With r2SCAN+rVV10 and r2SCAN, we obtain for AlO2H [Cmc21, no. 36] a 44 component of the elastic stiffness tensor in Voigt notation of 115 GPa, a 55 component of the elastic stiffness tensor in Voigt notation of 140 GPa and a 66 component of the elastic stiffness tensor in Voigt notation of 19.8 GPa. With r²SCAN, we obtain for Ga7BN8 [Cm] a 11 component of the elastic stiffness tensor in Voigt notation of 439 GPa, a 12 component of the elastic stiffness tensor in Voigt notation of 101 GPa, a 13 component of the elastic stiffness tensor in Voigt notation of 103 GPa, a 22 component of the elastic stiffness tensor in Voigt notation of 382 GPa, a 23 component of the elastic stiffness tensor in Voigt notation of 136 GPa and a 33 component of the elastic stiffness tensor in Voigt notation of 388 GPa. With r2SCAN+rVV10 and r2SCAN, we obtain for δ-ZnCl2 a 44 component of the elastic stiffness tensor in Voigt notation of 9.9 GPa, a 55 component of the elastic stiffness tensor in Voigt notation of 6.5 GPa and a 66 component of the elastic stiffness tensor in Voigt notation of 11.0 GPa. With r2SCAN+U and HSE06, we obtain for MoLiP2O7 [P21, no. 4] a 11 component of the elastic stiffness tensor in Voigt notation of 114 GPa, a 12 component of the elastic stiffness tensor in Voigt notation of 50.8 GPa, a 13 component of the elastic stiffness tensor in Voigt notation of 53.5 GPa, a 22 component of the elastic stiffness tensor in Voigt notation of 120 GPa, a 23 component of the elastic stiffness tensor in Voigt notation of 59.6 GPa and a 33 component of the elastic stiffness tensor in Voigt notation of 120 GPa. Calculations on PbRb2O3 [Cmc21, no. 36] with r²SCAN yield a 44 component of the elastic stiffness tensor in Voigt notation of 24.1 GPa, a 55 component of the elastic stiffness tensor in Voigt notation of 8.6 GPa and a 66 component of the elastic stiffness tensor in Voigt notation of 12.6 GPa. Calculations on Mg3TeSe2 [Cc, no. 9] with r2SCAN+rVV10 and r2SCAN yield a 11 component of the elastic stiffness tensor in Voigt notation of 72.6 GPa, a 12 component of the elastic stiffness tensor in Voigt notation of 35.7 GPa, a 13 component of the elastic stiffness tensor in Voigt notation of 30.7 GPa, a 22 component of the elastic stiffness tensor in Voigt notation of 72.4 GPa, a 23 component of the elastic stiffness tensor in Voigt notation of 31.0 GPa and a 33 component of the elastic stiffness tensor in Voigt notation of 77.1 GPa. With r²SCAN, we obtain for SnBe2GeP4 [I-4, no. 82] a 11 component of the elastic stiffness tensor in Voigt notation of 145 GPa, a 12 component of the elastic stiffness tensor in Voigt notation of 54.2 GPa, a 13 component of the elastic stiffness tensor in Voigt notation of 53.4 GPa, a 33 component of the elastic stiffness tensor in Voigt notation of 147 GPa, a 44 component of the elastic stiffness tensor in Voigt notation of 74.4 GPa and a 66 component of the elastic stiffness tensor in Voigt notation of 75.7 GPa. Calculations on LiKSi2O5 [P21, no. 4] with r²SCAN yield a 46 component of the elastic stiffness tensor in Voigt notation of 2.6 GPa. Calculations on AlMg2SbO6 [R3, no. 146] with r²SCAN yield a 15 component of the elastic stiffness tensor in Voigt notation of 14.4 GPa. With r²SCAN, we obtain for LiAlSe2 [Pna21] a 11 component of the elastic stiffness tensor in Voigt notation of 69.6 GPa, a 12 component of the elastic stiffness tensor in Voigt notation of 32.1 GPa, a 13 component of the elastic stiffness tensor in Voigt notation of 21.5 GPa, a 22 component of the elastic stiffness tensor in Voigt notation of 58.7 GPa, a 23 component of the elastic stiffness tensor in Voigt notation of 24.1 GPa and a 33 component of the elastic stiffness tensor in Voigt notation of 75.8 GPa. Calculations on Ag3AsS4 [Pmn21] with r²SCAN yield a 44 component of the elastic stiffness tensor in Voigt notation of 11.0 GPa, a 55 component of the elastic stiffness tensor in Voigt notation of 12.0 GPa and a 66 component of the elastic stiffness tensor in Voigt notation of 11.4 GPa. With r2SCAN+rVV10 and r2SCAN, we obtain for Ag2BaSiSe2S2 [C2, no. 5] a 44 component of the elastic stiffness tensor in Voigt notation of 20.9 GPa, a 55 component of the elastic stiffness tensor in Voigt notation of 16.1 GPa, a 66 component of the elastic stiffness tensor in Voigt notation of 13.4 GPa, a 15 component of the elastic stiffness tensor in Voigt notation of -12.7 GPa, a 25 component of the elastic stiffness tensor in Voigt notation of -4.3 GPa and a 35 component of the elastic stiffness tensor in Voigt notation of -10.4 GPa. Calculations on EuMgH4 [Cmc21] with r2SCAN and HSE06 yield a 11 component of the elastic stiffness tensor in Voigt notation of 103 GPa, a 12 component of the elastic stiffness tensor in Voigt notation of 16.8 GPa, a 13 component of the elastic stiffness tensor in Voigt notation of 44.0 GPa, a 22 component of the elastic stiffness tensor in Voigt notation of 68.5 GPa, a 23 component of the elastic stiffness tensor in Voigt notation of 22.9 GPa and a 33 component of the elastic stiffness tensor in Voigt notation of 59.4 GPa. With r2SCAN+rVV10 and HSE06, we obtain for C5H11CoNO7S [P21, no. 4] a 44 component of the elastic stiffness tensor in Voigt notation of 19.3 GPa, a 55 component of the elastic stiffness tensor in Voigt notation of 5.4 GPa, a 66 component of the elastic stiffness tensor in Voigt notation of 11.5 GPa, a 15 component of the elastic stiffness tensor in Voigt notation of -3.6 GPa, a 25 component of the elastic stiffness tensor in Voigt notation of -0.8 GPa and a 35 component of the elastic stiffness tensor in Voigt notation of -1.9 GPa. Calculations on C12H16AgBF4N4O2 [P-4, no. 81] with r2SCAN+rVV10 and r2SCAN yield a 16 component of the elastic stiffness tensor in Voigt notation of 1.1 GPa. With r²SCAN, we obtain for CdZn4Se5 [R3m] a 11 component of the elastic stiffness tensor in Voigt notation of 101 GPa, a 12 component of the elastic stiffness tensor in Voigt notation of 42.8 GPa, a 13 component of the elastic stiffness tensor in Voigt notation of 38.2 GPa, a 33 component of the elastic stiffness tensor in Voigt notation of 115 GPa, a 44 component of the elastic stiffness tensor in Voigt notation of 21.5 GPa and a 14 component of the elastic stiffness tensor in Voigt notation of -9.0 GPa. Calculations on BeHgS2 [I-42d, no. 122] with r²SCAN yield a 11 component of the elastic stiffness tensor in Voigt notation of 114 GPa, a 12 component of the elastic stiffness tensor in Voigt notation of 64.1 GPa, a 13 component of the elastic stiffness tensor in Voigt notation of 60.5 GPa, a 33 component of the elastic stiffness tensor in Voigt notation of 95.1 GPa, a 44 component of the elastic stiffness tensor in Voigt notation of 44.5 GPa and a 66 component of the elastic stiffness tensor in Voigt notation of 50.0 GPa. With r²SCAN, we obtain for kesterite ZnCu2GeSe4 a 16 component of the elastic stiffness tensor in Voigt notation of 0.4 GPa. With r2SCAN+rVV10 and r2SCAN, we obtain for C12H6N4O2Zn [Pc] a 44 component of the elastic stiffness tensor in Voigt notation of 12.3 GPa, a 55 component of the elastic stiffness tensor in Voigt notation of 9.2 GPa, a 66 component of the elastic stiffness tensor in Voigt notation of 18.3 GPa, a 15 component of the elastic stiffness tensor in Voigt notation of -4.8 GPa, a 25 component of the elastic stiffness tensor in Voigt notation of -12.5 GPa and a 35 component of the elastic stiffness tensor in Voigt notation of -8.3 GPa. With r²SCAN, we obtain for SnB2O3F2 [P31m] a 11 component of the elastic stiffness tensor in Voigt notation of 244 GPa, a 12 component of the elastic stiffness tensor in Voigt notation of 64.2 GPa, a 13 component of the elastic stiffness tensor in Voigt notation of 17.6 GPa, a 33 component of the elastic stiffness tensor in Voigt notation of 53.9 GPa, a 44 component of the elastic stiffness tensor in Voigt notation of 31.8 GPa and a 15 component of the elastic stiffness tensor in Voigt notation of 6.2 GPa. Calculations on Ni2GaSbO6 [R3] with r2SCAN+U and HSE06 yield a 11 component of the elastic stiffness tensor in Voigt notation of 346 GPa, a 12 component of the elastic stiffness tensor in Voigt notation of 152 GPa, a 13 component of the elastic stiffness tensor in Voigt notation of 132 GPa, a 33 component of the elastic stiffness tensor in Voigt notation of 308 GPa, a 44 component of the elastic stiffness tensor in Voigt notation of 94.2 GPa and a 14 component of the elastic stiffness tensor in Voigt notation of 8.1 GPa. With r2SCAN+rVV10 and r2SCAN, we obtain for BaTe3 [P-421m, no. 113] a 11 component of the elastic stiffness tensor in Voigt notation of 47.7 GPa, a 12 component of the elastic stiffness tensor in Voigt notation of 28.2 GPa, a 13 component of the elastic stiffness tensor in Voigt notation of 16.5 GPa, a 33 component of the elastic stiffness tensor in Voigt notation of 48.8 GPa, a 44 component of the elastic stiffness tensor in Voigt notation of 24.5 GPa and a 66 component of the elastic stiffness tensor in Voigt notation of 31.1 GPa. Calculations on Zn2P2S7 [C2, no. 5] with r²SCAN yield a 46 component of the elastic stiffness tensor in Voigt notation of 2.8 GPa. With r²SCAN, we obtain for VTaBaO6 [P3, no. 143] a 15 component of the elastic stiffness tensor in Voigt notation of 19.2 GPa.